Calculations on monoclinic Ge$_{2}$Mg$_{2}$S$_{3}$Te (Cm) with HSE06 yield a median photon energy of the optical transitions of 4.350 eV.
Calculations on the (110) surface of MoNiCu2 (P4mm) (7.3 Å film) with HSE06 yield a workfunction of 4.18 eV.
Calculations on rhombohedral C$_{2}$Ta$_{3}$ (R-3m) with PBEsol yield a formation energy per atom of -0.69 eV atom⁻¹.
With LDA, we obtain for the (010) orthorhombic InTi$_{4}$ surface (Immm) (5.8 Å thick film) a D(E) averaged from about 0.2 eV below to about 0.2 eV above E$_{F}$ of 1.782 states/eV per atom.
Calculations on the (001) monoclinic AsRuTe surface (P2$_{1}$/c) (14.7 Å thick film) with HLE16 yield a workfunction of 5.60 eV.
With PBEsol, we obtain for a neutral missing nickel atom (VNi) (next to 8 Co and 4 Ni) in tetragonal Co$_{3}$Ni$_{3}$Pd (I4mm) (vs. pure elements, 35 atoms/cell) a defect formation energy of 1.98 eV.
Calculations on a sheet of HfSn4SSe9 (Cm) (2 layers) with r2SCAN+D3(BJ) (remark: doubtful) yield an ionisation energy of 6.12 eV.
With r2SCAN, we obtain for triclinic CoLa$_{2}$NiO$_{5}$ (P-1) a net magnetic moment μ of 0.33 μB per atom.
With PBEsol+DMFT, we obtain for a neutral O vacancy (site 6 of 8) in HfNbTi2O8 (Pmm2) (24-atom cell) a largest persistent d-electron local moment in the paramagnet of 0.300 μ_B and an instantaneous d-shell moment (maximum over sites) of 1.487 μ_B.
With LDA, we obtain for the (110) tetragonal GaNiV surface (I4mm) (3.8 Å thick film) a workfunction of 4.48 eV.
Calculations on a silver-for-cadmium substitution (AgCd) in orthorhombic CdHg$_{3}$STe$_{3}$ (Pmm2) (1 of 4 replaced) with HSE06 (remark: doubtful: it includes the strain energy of another functional's geometry) yield an energy of substitution of 1.53 eV.
Calculations on a neutral missing selenium atom (VSe) in trigonal Hf$_{2}$S$_{4}$Se$_{2}$Zr (P-3m1) (vs. pure elements, 36 atoms/cell) with PET-OMat-S+D3(BJ) (machine-learned potential) yield a defect formation energy of 3.25 eV.